{"formula": "Li6Tc3N6HF2", "sg": "P63/mcm", "xc": "HSE06", "volume [Å³ per atom]": 9.5}
{"formula": "trigonal HgAs₂O₆ (10-12) surface", "sg": "#162", "xc": "r²SCAN+rVV10", "surface energy [J/m²]": 0.85}